BaTi<sub>2</sub>HfO<sub>6</sub> in No. 31, Y substituting for Ba (Y<sub>Ba</sub>), 1 of 4 replaced by HSE06 (remark: doubtful: it includes the strain energy of another functional's geometry) => substitution energy E<sub>sub</sub> -0.17 eV
chalcopyrite CdGeAs<sub>2</sub>, In substituting for Ge (In<sub>Ge</sub>), 1 of 8 replaced by r²SCAN => substitution energy E<sub>sub</sub> 0.12 eV
Cd<sub>5</sub>Zn<sub>3</sub>S<sub>3</sub>Se<sub>5</sub> in No. 156, Te substituting for S (Te<sub>S</sub>) (site 1 of 3), 1 of 9 replaced by PET-OMat-S (machine-learned potential) => substitution energy E<sub>sub</sub> 0.24 eV
Sc<sub>6</sub>Ru<sub>5</sub>Sn in No. 12, W substituting for Sc (W<sub>Sc</sub>) (9-fold site), 1 of 12 replaced by MS1 (remark: doubtful: it includes the strain energy of another functional's geometry) => substitution energy E<sub>sub</sub> 1.17 eV
In2Al3P2As3 in Cm, Be substituting for Al (next to 1 As and 3 P), 1 in 15 by r²SCAN => substitution energy E<sub>sub</sub> 1.54 eV
ScIn4GaN6 in P3, Al substituting for In (site 1 of 2), 1 in 12 by r²SCAN => substitution energy E<sub>sub</sub> -2.90 eV
LiBaSb in P63/mmc, Zn substituting for Li, 1 in 8 by PBEsol+D3(BJ) (remark: doubtful: it includes the strain energy of another functional's geometry) => substitution energy E<sub>sub</sub> 1.16 eV
CaHSBr in No. 186, Se substituting for Br (Se<sub>Br</sub>), 1 of 18 replaced by SevenNet-0 (machine-learned potential) => substitution energy E<sub>sub</sub> 1.94 eV
Y5Co2Pt in Fmmm, Zn substituting for Co, 1 in 8 by MACE-MPA-0 (machine-learned potential) => substitution energy E<sub>sub</sub> 0.08 eV
Ti<sub>2</sub>IrRhCo<sub>2</sub>Al<sub>2</sub> in No. 115, Cu substituting for Co (Cu<sub>Co</sub>) (site 1 of 2), 1 of 8 replaced by PET-OMat-S (machine-learned potential) => substitution energy E<sub>sub</sub> 0.75 eV
NbPt<sub>9</sub>Ga<sub>2</sub> in No. 123, Cd substituting for Ga (Cd<sub>Ga</sub>), 1 of 4 replaced by PET-OMAD-S (machine-learned potential) => substitution energy E<sub>sub</sub> 0.90 eV
Pd<sub>3</sub>In in No. 221, Sr substituting for In (Sr<sub>In</sub>), 1 of 8 replaced by optPBE-vdW => substitution energy E<sub>sub</sub> 0.09 eV